First-principles data

r2SCAN+rVV10 predicts that the lanthanum ruthenium telluride La<sub>3</sub>RuTe<sub>2</sub> [I4/mmm] has a closest La–Ru contact distance of 2.60 angstrom and a closest La–Te contact distance of 3.26 angstrom.
r2SCAN+rVV10 predicts that potassium hexachlororuthenate(IV) [C2/m] has a closest Ru–Cl contact distance of 2.30 angstrom and a closest K–Cl contact distance of 3.25 angstrom.
r2SCAN predicts that the lithium zirconium cobalt germanide LiZrCoGe [F-43m] has a closest Li–Ge contact distance of 2.60 angstrom, a closest Li–Zr contact distance of 2.60 angstrom and a closest Zr–Co contact distance of 2.60 angstrom.
r2SCAN+rVV10 predicts that Ba<sub>6</sub>Bi<sub>2</sub>AsSe [P2<sub>1</sub>/c] has a closest Ba–As contact distance of 3.16 angstrom, a closest Ba–Se contact distance of 3.21 angstrom and a closest Ba–Bi contact distance of 3.55 angstrom.
r2SCAN predicts that VCo<sub>2</sub>Pt<sub>6</sub> intermetallic [Fmmm] has a closest Co–Pt contact distance of 2.62 angstrom and a closest V–Pt contact distance of 2.63 angstrom.
r2SCAN+U predicts that potassium nickel phosphate [Pna2<sub>1</sub>] has a closest P–O contact distance of 1.53 angstrom, a closest Ni–O contact distance of 1.98 angstrom and a closest K–O contact distance of 2.62 angstrom.
r2SCAN gives the barium indium hafnium oxide Ba<sub>3</sub>InHf<sub>2</sub>O<sub>9</sub> [P-3m1] a closest Hf–O contact distance of 2.06 angstrom, a closest In–O contact distance of 2.15 angstrom and a closest Ba–O contact distance of 2.95 angstrom.
r2SCAN predicts that Ba3Sr12Mg [P4/mmm] has a closest Sr–Mg contact distance of 3.90 angstrom, a closest Sr–Sr contact distance of 3.90 angstrom and a closest Ba–Sr contact distance of 4.34 angstrom.